GAM run on Ta₂V₂Si₄AsP₃ (I4mm) finished: atomic volume = 13.3 Å³ per atom
PBEsol run on Au₈Ag (110) surface (I4/mmm), slab thickness = 12.2 Å finished: mean density of states in a window of roughly ±0.2 eV centred on EF = 0.323 states/eV per atom
optB88-vdW run on MgScIr₂Ga₂ (P-3m1) (remark: doubtful: it includes the strain energy of another functional's geometry) finished: enthalpy of formation = -0.63 eV/atom
rev-vdW-DF2 run on Ta₃Nb₃Co₇ (R3m), W_Ta center (16-fold site), on 1 of 12 sublattice sites finished: mean density of states in a window of roughly ±0.4 eV centred on EF = 1.210 states/eV per atom
HSE06 run on SrRuO₃ (C222₁), V_Sr⁰ center (5-fold site), 40-atom host supercell, chemical potentials taken from the elemental phases (remark: doubtful: it includes the strain energy of another functional's geometry) finished: formation energy E_f = 6.78 eV
PET-MAD-S 1.6 (machine-learned potential) run on ZrHgS2 (R-3m) finished: single-crystal elastic constant C44 = 2.11 GPa, νH = 0.217
HSE06 run on Zn₄STe₃ (Amm2), Te_Zn⁰ center (next to 1 S and 3 Te), supercell of 32 atoms finished: average outward movement of the atoms coordinating the defect site = 0.285 angstrom, displacement d_max of the most displaced host atom = 0.666 angstrom
PBEsol run on V₄NiGa (010) surface (Cmmm), slab thickness = 18.6 Å finished: surface energy σ = 3.53 J/m2
sX-LDA run on PdAsS (P213), (001) surface, 8.9 Å film (remark: doubtful: this k-mesh is coarse for a metal) finished: E_vac − EF = 5.52 eV
EAM (force field) run on Ta₃Mo₄ (0001) surface (R-3m), slab thickness = 6.5 Å finished: surface energy σ = 2.68 J/m2
r2SCAN run on CuMn₂S₄ (I4₁/amd), Co_Mn center, on 1 of 8 sublattice sites finished: lattice parameter a = 6.944 angstrom, lattice constant c = 9.834 angstrom, mean distance between the dopant and its 6 nearest neighbours = 2.299 angstrom, relative change in mean atomic volume = -2.095 %
r2SCAN run on LaCu2BiO2Se2 (P4mm), In substituting for Bi, 1 in 4 finished: substitutional energy = 0.07 eV